short-circuited W(110)/Pca2_1-Hf0.5Zr0.5O2(001)/W(110) heterostructure, 8 cation planes thick, ordered alloy, bcc W strained to fit the film, abrupt single-domain model, polarization counted from cubic fluorite, with Ti in place of the metal of the electrode's first plane at its top interface, at the top electrode / r2SCAN+rVV10 (remark: this method missed its lab check; a band edge is near the Fermi level in r2SCAN+rVV10, so carriers may spill into the film; includes any change in the interface's bonding) / effective screening length 0.075 Å